1. Sr2HgPAs (Cmc21): DFT-PBEsol bulk modulus 47 GPa
2. NiSiP2 (P-4m2, #115): GAM elastic constant C13 88.76 GPa, elastic constant C33 194.9 GPa, elastic constant C44 63.69 GPa, Poisson's ratio (Hill average) 0.297, longitudinal speed of sound in a polycrystal 6.965 km/s, transverse speed of sound in a polycrystal 3.744 km/s
3. TiSn3S8 (R-3m, #166): DFT-PBEsol hole mass (harmonic mean over directions) 0.797 m_e
4. Mn4Pt5 (I4/mmm, #139): DFT (LDA) net moment 1.65 μB/atom